Computed values

cassiterite (SnO2), zinc on the tin site next to gallium on the tin site, charge -2, spin 1/2, about Cs symmetry, nucleus: Ga with 6 O at 1.93 to 2.09 Å, part of the defect, 2.09 Å from the atom with the most spin by PBEsol on HSE06 geometries → ⁶⁹Ga nuclear quadrupole coupling eQV_zz/h -6.14 MHz, Voronoi atomic spin population ρ -0.007 electrons
ordered inverse spinel Zn2SnO4 [P4_122], selenium on the oxygen site, on the 8d site with 3 Zn + 1 Sn neighbours at a mean 2.04 Å by r²SCAN → unpaired-spin count for q = +4 0.0, unpaired-spin count for q = +2 0.0, unpaired-spin count for q = +1 1, unpaired-spin count for q = 0 0.0, local magnetic moment on the Se atom in charge state +1, within its PAW sphere 0.38 μ_B